{"compound": "Fe3Co2PtNi6", "space_group": "Pm", "method": "r²SCAN", "electronic DOS in a window of about ±0.4 eV centered on the Fermi energy [states/eV per atom]": 0.795, "spin polarization ratio near the Fermi energy [%]": -62.01, "highest spin moment of any atom [μ_B]": 3.106, "mixing energy relative to FePtNi₂ and FeCoNi₂ in the Pm structure [meV per atom]": 9.926}
{"compound": "MgCu₂GeSe₄", "space_group": "I4̄2m", "system": "neutral antisite Cu on the Mg sublattice, 32-atom cell, from the pure elements", "method": "MACE-MPA-0 (machine-learned potential)", "defect formation enthalpy ΔHf [eV]": 1.89}
{"compound": "SnPbSeTe", "space_group": "C2", "method": "SCAN+rVV10", "volume [Å³ per atom]": 31.0}
{"compound": "LaYIrGa", "space_group": "Amm2", "system": "(010) surface plane, 4.2 Å film", "method": "PET-OMat-S (machine-learned potential)", "surface energy per unit area [J m⁻²]": 0.71}